Computed values

According to r2SCAN+U, tetragonal SrCa2CuFe2O7 in P4/mmm has a formation energy from the elements of -2.31 eV atom⁻¹.
According to r2SCAN+rVV10, triclinic BiAl3Te6 in P1 has a formation energy from the elements of -0.44 eV atom⁻¹.